First-principles data

## Ba(ClO₂)₂ (space group C2/m, monoclinic)
GW (G0W0@r2SCAN) results
calculated VBM–CBM gap: 6.07 eV

## SrMg₅ (space group P6/mmm, hexagonal)
r2SCAN results
D_calc: 2.08 g cm⁻³
ΔE vs. competing phases: 19 meV atom⁻¹
energy of cohesion: 1.78 eV per atom
density of states at the Fermi level: 0.53 per eV per atom

## Sr₃ZnNb₂O₉ (space group P3̄m1, trigonal)
r2SCAN results
D_calc: 5.63 g cm⁻³
ΔE vs. competing phases: -6 meV atom⁻¹
energy of cohesion: 6.02 eV per atom
experiment: density = 5.667 g/cm³ (1:2 ordered hexagonal perovskite, theoretical density from lattice parameters)

## ZnBeF₄ (space group Cmcm, orthorhombic)
HSE06 results
calculated VBM–CBM gap: 7.62 eV

## Na₂ZrBr₆ (space group P3̄1m, trigonal)
HSE06 results
calculated VBM–CBM gap: 3.84 eV

## PtP2H2 (space group P-3m1)
r2SCAN+rVV10 results
magnetic moment per atom: 0.00 μB per atom

## Ge(NH₃)F₂ (space group Cm, monoclinic)
HSE06+D3 results
magnetic moment per atom: 0.00 μB per atom

## LiTl4F5 (space group I4/m)
DD-r2SCANH with spin-orbit coupling results
calculated VBM–CBM gap: 4.05 eV